[HSE06 ΔSCF on r2SCAN+rVV10 geometries] α-cristobalite SiO2 (101) with a trimethylsiloxy grafting density of 2.4 nm⁻² and a surface OH density of 2.4 nm⁻², C atom (in C5H8O2; bonded to O and 2 C, and to C of the surface) of reacted acetylacetone (enol) (turned into C6H11O2 (with CH3 from the slab, on Si)), 0.61 nm⁻² coverage (remark: its lab check passed, but had no case like this; one of several forms of this termination; other products may be lower): C 1s BE (vs. E_vac of the adsorbate-free surface, one-point calibration to experiment) = 291.59 eV